IrCl + O⁺ + 2e⁻ channel in the electron ionization of gas-phase IrOCl by ωB97M-V//ωB97X-D3(BJ) (remark: not checked against measurements) => thermodynamic threshold (T = 0 K) 18.72 eV
gas-phase dissociative ionization e⁻ + MoCp(OH)2 → Mo(OH)2 + Cp⁺ + 2 e⁻ by B2GP-PLYP-D3(BJ)//ωB97X-D3(BJ) (remark: not checked against measurements; a ground state's spin is unsure) => thermodynamic threshold (T = 0 K) 11.84 eV
gas-phase electron-impact dissociative ionization e + BCl(OH)2 → BCl(OH)⁺ + OH + 2e by ωB97M-V//ωB97X-D3(BJ) (remark: not checked against measurements) => thermodynamic threshold (T = 0 K) 13.26 eV
the gas-phase dissociative electron attachment e⁻ + HfCp(NH2)3 → HfCp(NH2)2 + NH2⁻ by r2SCAN-D4//ωB97X-D3(BJ) (remark: not checked against measurements) => thermodynamic threshold (T = 0 K) 3.65 eV
gas-phase dissociative ionization e⁻ + AlMe2 → AlMe⁺ + CH3 + 2 e⁻ by ωB97M-V//ωB97X-D3(BJ) (remark: not checked against measurements) => thermodynamic threshold (T = 0 K) 9.50 eV
O-loss channel forming ReOF2⁻ in DEA to gaseous ReO2F2 by CCSD(T)//ωB97X-D3(BJ) (remark: not checked against measurements; a large triples correction; a ground state's spin is unsure) => thermodynamic threshold (T = 0 K) 3.98 eV
gas-phase dissociative ionization e⁻ + Ti(SiH3)(OMe)3 → Ti(SiH3)(OMe)2 + OCH3⁺ (rearranged) + 2 e⁻ by B2GP-PLYP-D3(BJ)//ωB97X-D3(BJ) (remark: not checked against measurements) => thermodynamic threshold (T = 0 K) 11.72 eV
the gas-phase dissociative ionization e⁻ + PHCl2 → PCl2 + H⁺ + 2 e⁻ by CCSD(T)//ωB97X-D3(BJ) (remark: not checked against measurements) => thermodynamic threshold (T = 0 K) 16.67 eV